Computed values

Compound	Space group	Case	Method	Remark	VBM depth below vacuum [eV]
KZnP	P63/mmc	(11-20) surface, 8.1 Å film	GAM	-	3.72
Re2SSe3	P-1	sheet, 2 layers	MS0	-	5.39
SrWO4	Cmc21	(110) surface, 3.7 Å film	r2SCAN	-	6.75
Cu2ZnSiS3Te(010) surface	Cm, no. 8	7.5 Å thin film	HSE06	-	6.25
HNiOCl	P63mc	(11-20) surface, 8.3 Å film	PBEsol	-	6.02
barium tin telluride BaSn2Te3	P-1, no. 2	(010)-oriented surface, 14.0 Å thin film	HSE06	-	5.58
lead zinc telluride PbZnTe2	-	neutral V(Zn) in a sheet, cell size N_atoms = 36	HISS	doubtful	6.09
YTaN2O(100) surface	Pnma, no. 62	8.5 Å thin film	r2SCAN	-	5.37
Sr2TiO3F2	P4/nmm	(100) surface, 3.8 Å film	HSE12s	-	7.27
barium magnesium hydride Ba2MgH6	Fm-3m, no. 225	(111)-oriented surface, 9.2 Å thin film	r2SCAN	-	4.06
Mg2SeI2	-	Cl(Se) in a sheet, 1 out of 9	HISS	-	3.06
rubidium chromium vanadium chloride RbCrVCl6	P312, no. 149	(11-20)-oriented surface, 9.3 Å thin film	HSE12s	doubtful: the result may owe much to the strain of another method's geometry	5.87
indium manganese zirconium selenide In2MnZr2Se6	C2/m, no. 12	(110)-oriented surface, 10.9 Å thin film	PBEsol	-	4.77
potassium lanthanum sulfide KLaS2	R-3m, no. 166	(11-20)-oriented surface, 4.2 Å thin film	r2SCAN+D3(BJ)-ATM	-	4.94
Cs2SiH2F4(010) surface	C2/m, no. 12	5.9 Å thin film	HSE06	-	6.33
chalcopyrite Ga0.5Al0.5As(110) surface	-	10.0 Å thin film	WC	-	5.15